RbY2CuS4 in Cmcm, on the lattice of KY2CuS4 / DFT-PBE / theoretical energy gap 0.91 eV
RuHfPb₂O₆ in P4mm, tetragonal / DFT-PBE / electronic density of states at the Fermi level N(E_F) 0.305 states/eV per atom